Computed values

Calculations on Co6Hf4CdMg3 (Pm) with LDA yield a density of states within about 0.4 eV of the Fermi level of 0.806 states/eV per atom.